Calculated properties

formula  symmetry  method  remark  result
tetragonal Cs2CaSbI  No. 129  HSE06  -  calculated energy band gap 2.44 eV
rhombohedral La2CuGaO6  No. 148  r²SCAN  -  E_form -2.58 eV per atom
tetragonal WMn2B2  No. 83  r²SCAN  -  atomic volume 9.9 Å3/atom
rhombohedral KErTe2  No. 166  rev-vdW-DF2  -  E_form -1.40 eV per atom
Th3Pd3As4  I-43d  HSE06  -  calculated minimum direct band gap 1.71 eV
monoclinic Ra2BiInO5  No. 9  r²SCAN  -  atomic volume 19.7 Å3/atom
monoclinic C4H8O5S  No. 8  r²SCAN+D4  -  ρ 1.63 g/cm³; energy relative to competing phases 288 meV/atom
monoclinic KTm(SO4)2  No. 12  HSE06  4f levels left out  calculated energy band gap 7.70 eV
orthorhombic LuNiSi  No. 62  PBE  -  atomic volume 16.2 Å3/atom
Mg2(OH)4·7H2O  P2  r²SCAN+rVV10  -  atomic volume 9.2 Å3/atom
orthorhombic La2GaGe2  No. 71  r²SCAN  -  magnetic moment per atom 0.07 μB per atom
orthorhombic CsCuF3  No. 60  r²SCAN  -  atomic volume 18.3 Å3/atom
tetragonal RbAg(CN)2  No. 140  r²SCAN  -  E_form 0.05 eV per atom
monoclinic Li3Cr2O5  No. 5  r²SCAN  -  ρ 4.04 g/cm³; energy relative to competing phases 20 meV/atom; atomization energy per atom 4.91 eV per atom
rhombohedral ordered YMg1.5Zn1.5  No. 160  r²SCAN  -  calculated energy band gap 0.00 eV
triclinic Cd2Al6Se2S9  No. 1  HSE06  -  calculated energy band gap 3.60 eV